With ωB97M-V/SMD//B3LYP-D4, we obtain for the sixth transition state in the aqueous cleavage of the Ge-O bond of GeF3-OSi(OH)3 (a cluster model of a silicate of Ge) by OH⁻ (3 further explicit waters, etchant at 1 mol/L, associative path; at this point: Ge-O breaks) a Ge-O Wiberg bond order (bond to the leaving group) of 0.08, an intrinsic atomic orbital charge on the central Ge of 1.83 e and an intrinsic atomic orbital charge on the leaving O of -0.91 e.
Calculations on the transition state for hydrolysis of the Ge-O bond of the Ge(OH)3-OGe(OH)3 cluster model of GeO2 in water (no further explicit waters, etchant at 1 mol/L, direct path with no adduct; at this point: Ge-O forms, Ge-O breaks and H transfer) with ωB97M-V/SMD//B3LYP-D4 yield a Ge-O Wiberg bond order (bond to the leaving group) of 0.25, an intrinsic atomic orbital charge on the central Ge of 1.76 e, an intrinsic atomic orbital charge on the leaving O of -0.96 e and a Ge-O Wiberg bond order (forming bond) of 0.51.